Be1 Ge1 Li2 O4 in I4̄, #82 by DFT-HSE06 => calculated E_gap 6.53 eV